{"formula": "bare NiAl(110) surface", "case": "surface Ni atom (bonded to 6 Al and 4 Ni, and to Ga of the adsorbate; 0.2 Å below the adsorbate-free surface's top heavy atom) beside intact adsorbed GaCl3, coverage = 1.08/nm2", "xc": "r2SCAN ΔSCF on r2SCAN+rVV10 geometries", "remark": "its lab check passed, but had no case like this; at best metastable, as a reacted form is lower", "Ni 2p3/2 BE (vs. EF, one-point calibration to experiment) [eV]": 853.19, "XPS chemical shift of Ni 2p3/2 from the substrate component [eV]": 0.32, "initial-state contribution to the Ni 2p3/2 core-level shift relative to the substrate peak [eV]": 0.29, "screening component of the substrate-referenced nickel 2p3/2 binding-energy shift [eV]": 0.03}
{"formula": "bare NiSi(010), in the setting Pnma, whose b is the shortest axis", "case": "surface Ni atom (bonded to 6 Si, and to Ru of the adsorbate; 1.2 Å below the adsorbate-free surface's top heavy atom) beside intact adsorbed RuO4, coverage 0.89 per nm²", "xc": "PBEsol ΔSCF on r2SCAN+rVV10 geometries", "remark": "its lab check passed, but had no case like this; the thin slab distorts; the surface is metastable, as it has a lower form; partly dissociated, with a bond stretched by over 18%; its calibration, in a metal, may not carry over; at best metastable, as a reacted form is lower", "Ni 2p3/2 BE (vs. EF, one-point calibration to experiment) [eV]": 853.16}